DFT results

[r²SCAN+U+rVV10] trigonal Rb2LiNiCl6 (P-3m1): transport spin polarization Pt = 100 %
[r²SCAN] orthorhombic BaSrAuIn (Amm2): per-atom electron population of the occupied Ba(5p) states = 6.0, occupied Ba 5p band center relative to the Fermi level = -14.16 eV, per-atom electron population of the occupied Au(5d) states = 9.8, occupied Au 5d band center relative to the Fermi level = -4.51 eV, per-atom electron population of the occupied In(5s) states = 1.7, occupied In 5s band center relative to the Fermi level = -5.29 eV
[r²SCAN] cubic MgRh2Al (Fm-3m): avg. Bader vol. (Mg) = 4.8 Å^3, avg. Bader vol. (Rh) = 22.1 Å^3, avg. Bader vol. (Al) = 6.2 Å^3
[r²SCAN shifted to the HSE06 gap] Ag2ZnPdF6 (P21/c): refractive index (589 nm, 24° from c) = 1.83, refractive index along the b axis at 589 nm = 1.85, refractive index for 589 nm light polarised at an angle of 40° to the a-axis = 1.92
[r²SCAN] hexagonal Zr2Mn3Al (P6_3/mmc): real part of the dielectric function at 633 nm = -2.8, imaginary dielectric function ε2(633 nm) = 23
[r²SCAN] monoclinic Ba2Ga2Ge (C2/m): ε2^inter(3 eV) = 10, ε2^inter(5 eV) = 6.0
[r²SCAN] Cs2CuPu3O12 (C2/m): heat of formation = -2.24 eV atom⁻¹
[r²SCAN] triclinic CuAuZn6 (P-1): plasma frequency = 7.18 eV, root-mean-square Fermi velocity = 11.2 ×10⁵ m/s, ρ0 × λ = 11.2 ×10⁻¹⁶ Ω m², minimum plasma frequency = 7.15 eV, maximum Drude plasma frequency = 7.23 eV, resistivity–mean free path product along the best axis = 10.9 ×10⁻¹⁶ Ω m²
[r²SCAN+rVV10 shifted to the HSE06 gap] hexagonal Cd(OH)Cl (cadmium hydroxide chloride) (P6_3mc): real part of the refractive index at 589 nm with the electric field perpendicular to c = 1.87, refractive index for 589 nm light polarised parallel to the c-axis = 1.85
[r²SCAN] LiSGaF (LiSrGaF6) (P-31c): rigidity modulus = 28.8 GPa, Young's modulus (Y) = 74.9 GPa, lateral contraction ratio ν = 0.30, D_calc = 3.89 g/cc, bulk modulus −V(∂P/∂V) = 62.8 GPa, universal anisotropic index = 1.7
[r²SCAN] tetragonal NaNiPS4 (I4/mcm): mean atoms-in-molecules (AIM) charge on Na = 0.89 e, mean atoms-in-molecules (AIM) charge on Ni = 0.60 e, mean atoms-in-molecules (AIM) charge on P = 1.52 e, mean atoms-in-molecules (AIM) charge on S = -0.75 e
[r²SCAN] tetragonal Mn3Ni12Si (P4/mmm): plasma frequency = 4.30 eV, root-mean-square Fermi velocity = 3.80 ×10⁵ m/s, ρ0 × λ = 12.1 ×10⁻¹⁶ Ω m², minimum plasma frequency = 3.99 eV, maximum Drude plasma frequency = 4.44 eV, resistivity–mean free path product along the best axis = 10.8 ×10⁻¹⁶ Ω m²